{"formula": "Au4ICl3", "sg": "Cmm2", "xc": "r2SCAN+rVV10", "minimum Au–Cl interatomic distance [angstrom]": 2.33, "minimum Au–I interatomic distance [angstrom]": 2.59}
{"formula": "K6NpO6", "sg": "R-3", "xc": "r²SCAN", "minimum Np–O interatomic distance [angstrom]": 2.10, "minimum K–O interatomic distance [angstrom]": 2.62}
{"formula": "Mg2PdAu4Zn", "sg": "P4/mmm, tetragonal", "xc": "r²SCAN", "minimum Au–Zn interatomic distance [angstrom]": 2.76, "minimum Mg–Au interatomic distance [angstrom]": 2.76, "minimum Pd–Au interatomic distance [angstrom]": 2.85}
{"formula": "La5Pd5Ag2", "sg": "C2/m", "xc": "r²SCAN", "minimum Pd–Ag interatomic distance [angstrom]": 2.74, "NN Pd–Pd separation [angstrom]": 2.76, "minimum La–Pd interatomic distance [angstrom]": 2.97}
{"formula": "ordered TlI0.75Br0.25", "sg": "P2/c, monoclinic", "xc": "r2SCAN+rVV10", "minimum Tl–Br interatomic distance [angstrom]": 3.32, "minimum Tl–I interatomic distance [angstrom]": 3.42}
{"formula": "Na6O(AsO4)I", "sg": "F-43m, cubic", "xc": "r²SCAN", "minimum As–O interatomic distance [angstrom]": 1.70, "minimum Na–O interatomic distance [angstrom]": 2.25, "minimum Na–I interatomic distance [angstrom]": 3.40}
{"formula": "Mg4RhAg3", "sg": "P4/mmm", "xc": "r²SCAN", "minimum Mg–Rh interatomic distance [angstrom]": 2.69, "minimum Mg–Ag interatomic distance [angstrom]": 2.85}
{"formula": "Sc5Pt4Al", "sg": "P4/mmm, tetragonal", "xc": "r²SCAN", "minimum Sc–Pt interatomic distance [angstrom]": 2.79, "minimum Sc–Al interatomic distance [angstrom]": 2.93}